Compound & Space group & Theory & Remark & Energy of mixing from LaAuGe and YAuGe in the P63/mmc structure [meV/atom] \\
\hline
LaYAu2Ge2 & Imm2 & r2SCAN+SOC & doubtful: it includes the strain energy of another functional's geometry & 15.41 \\